1. YScIn<sub>2</sub>Al<sub>2</sub>N<sub>6</sub> (P3m1), uniaxial [0001] strain of -0.5%: PBEsol average electron effective mass 0.52 m_0
2. AlOCl (P2/c), using the FeOCl cell parameters: LDA average electron effective mass 0.37 m_0